Calculated properties

At the r2SCAN+rVV10 shifted to the HSE06 gap level, orthorhombic Al<sub>5</sub>Sb<sub>3</sub>Po<sub>3</sub> (Pmm2) shows an a-axis refractive index at 589 nm of 3.46, a refractive index along the b axis at 589 nm of 3.71 and a n (E ∥ c, λ = 589 nm) of 3.76.